Simulation summary

Q: What does DFT (PBEsol) give for Rb₂BiSbO₄ (C2)?
A: The average electron effective mass is 0.96 m₀.

Task: estimate the DFT-LDA result for CaAgSCl (R3m).
Answer: average electron effective mass 0.31 m₀

Q: What does r2SCAN meta-GGA give for Ag₄Au₄Se₃S (Cm)?
A: The average electron effective mass is 0.16 m₀.

Q: What does TASK give for ScBiSe₃ (P2₁/m)?
A: The average electron effective mass is 0.68 m₀.

Task: estimate the TM result for NaK₂I₃ (I4/mmm).
Answer: average electron effective mass 0.32 m₀

Task: estimate the r2SCAN meta-GGA result for ordered Ga₀.₈Al₀.₂P (I4̄) (remark: doubtful).
Answer: average electron effective mass 0.33 m₀

Q: What does DFT (PBEsol) give for Cd₃WN₄ (I4̄2m)?
A: The average electron effective mass is 0.69 m₀.

Task: estimate the DFT (PBEsol) result for K₂NaTlI₄ (P2/m).
Answer: average electron effective mass 0.48 m₀

Q: What does DFT-LDA give for ordered MgS₀.₂Te₀.₈ (Imm2)?
A: The average electron effective mass is 0.20 m₀.

Task: estimate the SOGGA11 result for HgPb₂I₂Cl₂ (Cm).
Answer: average electron effective mass 0.33 m₀

Q: What does r2SCAN meta-GGA give for LuScTi₂O₇ (C2) (remark: doubtful)?
A: The average electron effective mass is 4.14 m₀.

Task: estimate the r2SCAN meta-GGA result for NaZnAsO4 (I-4).
Answer: average electron effective mass 0.43 m₀

Q: What does DFT (PBEsol) give for half-Heusler YNiBi (F4̄3m) (remark: doubtful: the gap is so narrow that the bands may be inverted)?
A: The average electron effective mass is 0.71 m₀.

Q: What does HISS give for HgPb₃S₃Se (R3m) (remark: doubtful)?
A: The average electron effective mass is 0.23 m₀.

Q: What does DFT-LDA give for Pb₂AlTaO₆ (Fm3̄m)?
A: The average electron effective mass is 0.26 m₀.

Q: What does AM05 give for Ag₂HfCl₆ (R3̄)?
A: The average electron effective mass is 1.22 m₀.

Q: What does DFT-LDA give for MgPb₂S₂Se (I4/mmm)?
A: The average electron effective mass is 0.24 m₀.

Q: What does r2SCAN+SOC give for MgCdSn2P4 (I-4)?
A: The average electron effective mass is 0.12 m₀.

Task: estimate the DFT (PBEsol) result for BeCd₃O₄ (I4̄2m).
Answer: average electron effective mass 0.11 m₀

Task: estimate the r2SCAN+D3(BJ)-ATM result for Sr₃Y₂O₆ (I4/mmm).
Answer: average electron effective mass 0.41 m₀

Q: What does r2SCAN+D3(BJ)-ATM give for Bi₂LuO₄F (C2/m)?
A: The average electron effective mass is 0.42 m₀.

Task: estimate the r2SCAN meta-GGA result for Zn₄Al₃GaP₄O₄ (P1).
Answer: average electron effective mass 0.24 m₀

Task: estimate the MN15-L result for Cd₃ZnSe₂Te₂ (Amm2).
Answer: average electron effective mass 0.10 m₀

Q: What does mBEEF give for LiGaSi (P63/mmc) (remark: doubtful: the gap is so narrow that the bands may be inverted)?
A: The average electron effective mass is 0.11 m₀.

Task: estimate the WC result for Ca₄Mg₂Sb₃As (Cm).
Answer: average electron effective mass 0.28 m₀

Task: estimate the mBEEF result for GaY₄N₅ (Imm2).
Answer: average electron effective mass 0.36 m₀

Q: What does DFT (PBEsol) give for LiYTe2 (P3m1)?
A: The average electron effective mass is 0.57 m₀.

Q: What does r2SCAN meta-GGA give for KRbSnCl₆ (P3m1)?
A: The average electron effective mass is 0.65 m₀.

Q: What does BLYP give for Rb₂PbZnF₆ (Fm3̄m)?
A: The average electron effective mass is 0.67 m₀.

Q: What does SG4 give for KNaSn2Cl6 (R3)?
A: The average electron effective mass is 0.96 m₀.

Q: What does LDA (VWN) give for ScNiAs (F4̄3m) (remark: doubtful)?
A: The average electron effective mass is 1.04 m₀.

Q: What does r2SCAN meta-GGA give for Pb₂HgSe₂Te (P3̄m1) (remark: doubtful: the gap is so narrow that the bands may be inverted)?
A: The average electron effective mass is 0.18 m₀.